Calculated properties

Task: estimate the r²SCAN result for HfMoN (P4/nmm).
Answer: net magnetic moment μ 0.00 μB/atom

In experiments on BiB3O6 (C2), the density is 5.033 g/cm³ (α, single crystal).
Q: What does r2SCAN+rVV10 give for BiB3O6 (#5)?
A: The crystallographic density Dx is 5.18 g cm⁻³, the energy above the convex hull of competing phases is 37 meV per atom and the cohesive energy per atom is 6.19 eV/atom.

Q: What does r²SCAN give for the copper interstitial in Mg5Tc2N8 (#6)?
A: The Cu-induced change in net cell magnetic moment (one atom added) is 0.99 Bohr magnetons.

Q: What does r2SCAN+rVV10 give for Hg13Te2 (#164)?
A: The shear modulus of elasticity is 3 GPa and the E-modulus is 9 GPa.